Computed values

Calculations on a neutral C atom on P's site in clean mixed-dimer InP(001)-(2×4) surface (surface supercell of 2.77 nm²) with RPBE//r²SCAN+rVV10 (remark: r2SCAN+rVV10 missed its lab check; a carrier lies partly on the slab's underside) yield a segregation energy from the seventh atomic layer to the third atomic layer (negative if favourable) of -0.13 eV and a segregation energy from the seventh atomic layer to the fifth atomic layer (negative if favourable) of -0.13 eV.

With rev-vdW-DF2//r²SCAN+rVV10, we obtain for a neutral N atom on P's site in clean InP(001)-2×4 with mixed dimers (2.77 nm² cell) (remark: r2SCAN+rVV10 missed its lab check) a segregation energy from the seventh atomic layer to the third atomic layer (negative if favourable) of -0.19 eV and a segregation energy from the seventh atomic layer to the fifth atomic layer (negative if favourable) of -0.13 eV.